Simulation summary

## gaseous Zr(CH2Ph)Cl3, name: (benzyl)trichlorozirconium
G0W0@ωB97X-D3(BJ)//ωB97X-D3(BJ) results
remark: not checked against measurements
electron binding energy of occupied level 13, numbered downward from the highest with degenerate levels taken together: 13.9 eV
electron binding energy of occupied level 14, numbered downward from the highest with degenerate levels taken together: 14.0 eV
electron binding energy of occupied level 15, numbered downward from the highest with degenerate levels taken together: 14.7 eV
electron binding energy of occupied level 16, numbered downward from the highest with degenerate levels taken together: 15.2 eV
electron binding energy of occupied level 17, numbered downward from the highest with degenerate levels taken together: 16.2 eV
electron binding energy of occupied level 18, numbered downward from the highest with degenerate levels taken together: 17.7 eV